Computed values

| Formula | Symmetry | System | Functional | Remark | Result |
|---|---|---|---|---|---|
| diamond-cubic Ge | Fd-3m | Ga on Ge's site next to interstitial F, at the measured lattice, charge 0, C1 but nearly Cs symmetry, local vibrational mode: the highest of 2, mainly a stretch of Ge-F | RPBE | - | vibrational wavenumber in the harmonic approximation using a cell with 64 sites and a single k point 485 cm-1 |
| first activated complex formed as HF splits the silicon–oxygen bond of Si(OH)F2-OSiH3 (a cluster mimicking SiO2) in aqueous solution | - | 6 further explicit waters, etchant at 1 mol/L, associative path; at this point: Si-F forms | B3LYP-D4/C-PCM | - | distance between the central Si and the leaving O 1.606 Å; unsigned wavenumber of the imaginary mode 116 cm-1; interatomic distance r(Si-F) for the developing bond 2.350 Å; ∠(forming bond, bond to LG) 82 ° |
| monoclinic gallia | - | vacancy–Al defect pair (VO–AlGa), on the Ga site with 6 O neighbours at a mean 2.00 Å and the O site with 3 Ga neighbours at a mean 1.87 Å, net spin 1 μB at charge +1 and 0 μB at charge 0, in a metastable form at charge +1 | HISS | one charge is never the lowest (negative U); the pair isn't bound at some charges; such values missed their lab check | relaxation energy in charge state +1, from the equilibrium geometry of charge state 0 1.44 eV; Huang–Rhys factor in charge state +1, starting from the geometry of charge state 0 47; ħω_eff, charge state q = +1, along the +1/0 configuration coordinate 26 meV; relaxation energy in charge state 0, from the equilibrium geometry of charge state +1 1.59 eV; Huang–Rhys factor in charge state 0, starting from the geometry of charge state +1 43; ħω_eff, charge state q = 0, along the +1/0 configuration coordinate 33 meV |
| 3C-SiC | F-43m | Mg on Si's site, 3C polytype, charge +1, spin 3/2, about Td symmetry, nucleus: C with 3 Si at 1.86 Å and 1 Mg at 2.13 Å, with the most spin, mean of 4 alike | HSE06 | - | smallest-magnitude principal value of the ¹³C hyperfine tensor -1.96 MHz; A(¹³C) principal value (second largest in magnitude) -1.96 MHz; largest-magnitude principal component of the carbon-13 HFC tensor 42.3 MHz; core-polarization contribution to the ¹³C isotropic hyperfine coupling constant -17.9 MHz |
| bare (10-10)-oriented β-Si3N4 surface | - | O atom (bonded to 2 O) of intact adsorbed O3, coverage 0.76 per nm² | r2SCAN ΔSCF on r2SCAN+rVV10 geometries | not checked against measurements; a bond of the surface opens | initial-state part of the O 1s shift (relative to O bonded to 2 O in gaseous O3) -3.96 eV |
| amorphous SiO2 with a surface OH density of 4.1 nm⁻² | - | band of the Si-O stretch of OH bonded to Si (mixed with the bend of OH bonded to Si; the higher in wavenumber of 2 such; one mode per cell) at the reacting site before the step O-H* + O-Ru(C5H5)* → (O)2Ru* + CpH (earlier: RuCp2 binds at O-H and loses Cp as CpH), 1.5 nm² cell | PBEsol | not checked against measurements; one small patch, and a learned potential made the glass; rough, from few k-points | infrared band strength per cell, summed over the two in-plane axes 53 km/mol |
| reaction of [Ba(H2O)9]²⁺ with C6H4O2²⁻ in water to give [Ba(C6H4O2)(H2O)6] and 3 H2O | - | ligand, in any protonation state: catecholate | PBE0-D3(BJ)/SMD//B3LYP-D4 with 12 explicit outer waters | the same calculation in ωB97M-V/SMD missed its lab check; the method's mean absolute error on like measurements is 3.3 log units | log10 of the stability constant at 25 °C 6.4 |
| a-SnO2 | - | reaction Sn-O + H2 → Sn-H + H-O of one molecule with one Sn-O bond, at one 2.05 Å bond picked for a low transition state, with the attacked Sn bonded to 5 O, and the leaving O to 3 Sn at angles of 102° and 131° to the bond, in the product | r2SCAN+rVV10 | a learned potential made the glass; other bonds change too; reducing the cations instead may be far more favourable; the attacked bond doesn't fully break | Sn–O distance (attacked atom to leaving atom) 2.09 Å; internuclear distance r between the target tin and the molecule's hydrogen atom that attacks it 1.74 Å; distance between the attacking H of the molecule and the transferred H 3.00 Å; distance between the leaving O and the transferred H 1.09 Å |
| diamond(100)-(2×1), with one H on each dimer atom | - | etch step (*C)2(*CH)CH + HCl(g) → (*C)(*CH)CHCl + *CH (HCl breaking the C-C back bond), 1.01 nm² cell | transition-state theory on HSE06-D3(BJ)//r2SCAN+rVV10 with a ωB97M-V cluster correction | r2SCAN+rVV10 missed its lab check on barriers | decadic logarithm of the barrier-crossing frequency per vacant site in s⁻¹ from the gas at 1 Torr and 25 °C -69.5; decadic logarithm of the barrier-crossing frequency per vacant site in s⁻¹ from the gas at 1 Torr and 250 °C -38.6; decadic logarithm of the barrier-crossing frequency per vacant site in s⁻¹ from the gas at 1 Torr and 600 °C -22.1; log10(k/s⁻¹) for barrier crossing from the adsorbed state at 25 °C -63.1 |
| 2H-tungsten disulphide | P6_3/mmc | vacancy–N defect pair (VW–NS), 2H polytype, at the measured lattice, charge 0, Cs symmetry, local vibrational mode: the 2nd highest of 2 | r2SCAN | - | vibrational frequency in the harmonic approximation 497 cm-1; harmonic LVM frequency (defect nitrogen as ¹⁵N instead of ¹⁴N) 483 cm-1 |
| short-circuited TiN(111)/wz-Al0.67Sc0.33N(0001)/TiN(111) heterostructure with each electrode terminated by its Ti plane | - | 8 cation planes thick, ordered alloy with zigzag chains of the rarer cation, rock-salt TiN strained to fit the film, single domain, with 1/3 O added for each outermost cation at its top interface, polarized toward the top interface | TASK on r2SCAN+rVV10 geometries | the same calculation in HSE06 missed its lab check; the electrode is strained by up to 5.6% | electron Schottky barrier height with polarization pointing away from the interface 0.90 eV; electron barrier height for polarization directed toward the interface 1.92 eV; hole barrier height for polarization directed away from the interface 3.10 eV; hole Schottky barrier height with polarization pointing toward the interface 2.09 eV |
| GaF3(01-12) (6-fold coordinated site) | - | reaction GaBr* + 2 F* → Ga vacancy + GaF2Br(g) at a top Ga atom (originally bonded to 6 F), 2.01 nm² cell | ωB97M-V//r2SCAN+rVV10 | not checked against measurements | ΔE_des of the etch product 4.19 eV |
| O interstitial adjacent to the Ga-terminated GaAs(001)/Al2O3 interface | - | 0.7 Å into the GaAs from interface 2, the lower cation-terminated (001) face of GaAs against Al2O3, bonded to 4 Al at charge 0, bonded to 2 Al at charge -2, Fermi level at the VBM of GaAs, against O2 molecules | HSE06 | one site in one model; its depth differs with its charge; not checked against measurements | ΔE_f, charge state -2 -0.01 eV |
| reaction Al(Me-amd)(CH3)* → Al(CH3)* + Me-amd* on Al/Cu-terminated θ-CuAl2(101) | - | Me-amd: N,N'-dimethylacetamidinate | harmonic transition-state theory on RPBE//rev-vdW-DF2 | - | decadic logarithm of the forward rate coefficient in s⁻¹ at 200 °C 4.6; decadic logarithm of the forward rate coefficient in s⁻¹ at 300 °C 5.7; decadic logarithm of the forward rate coefficient in s⁻¹ at 400 °C 6.6; log10 k_b (s⁻¹ per site, unit coverages) at 300 °C 7.2 |
| one calcium atom on an unsupported 1T-phase PtSe2 monolayer with one selenium vacancy on the upper side | - | where it lands from below | r2SCAN+rVV10 | this method missed its lab check | z (mid-plane of the sheet = 0) -2.71 Å |
| H2PO4⁻ pathway for Si–O cleavage of the SiO_xN_y model cluster Si(NH2)3-OSiH3 in water | - | 3 further explicit waters, etchant at 1 mol/L, associative path | ωB97M-V/SMD//B3LYP-D4 | this method missed its lab check | relative electronic energy of intermediate 3 (adduct, separated reactants as zero) -68.5 kJ/mol; electronic energy of the fourth transition state relative to the separated reactants (Si-O forms) -50.1 kJ/mol; electronic energy of INT4 (adduct) relative to the separated reactants -171.6 kJ/mol; electronic energy of TS5 relative to separated reactants, H transfer -83.7 kJ/mol; electronic energy of INT5 (adduct) relative to the isolated reactants -120.5 kJ/mol; electronic energy of the sixth transition state relative to the separated reactants (Si-O breaks and H transfer) -56.2 kJ/mol |